We ran r2SCAN+U on NaCr(SO4)2 (P-3, #147) and found that its energy above the hull (EAH) is 23 meV/atom and its calculated density is 3.08 g cm⁻³.